Computed values

Formula & Space group & System & Method & Result \\
\hline
TaC2 & P6/mmm & lattice fixed to that of TaB2 & DFT-HSE06 & density of states N(E) averaged over approximately EF ± 0.2 eV 0.395 states/eV per atom; avg. Fermi velocity vF 9.160 10⁵ m/s \\
Rh3Ag & Cmmm & - & r2SCAN+D3(BJ) & density of states N(E) averaged over approximately EF ± 0.2 eV 1.573 states/eV per atom; avg. Fermi velocity vF 3.250 10⁵ m/s \\
BaRhGa & P4/nmm & lattice fixed to that of SrRhGa & DFT-HSE06 & density of states N(E) averaged over approximately EF ± 0.2 eV 0.199 states/eV per atom \\
SrPdAl3 & I4mm & +1.12% shear strain between [001] and [110] & HISS & density of states N(E) averaged over approximately EF ± 0.2 eV 0.332 states/eV per atom; ΔE vs. the undeformed cell 0.219 meV per atom; tangential stress 0.364 GPa \\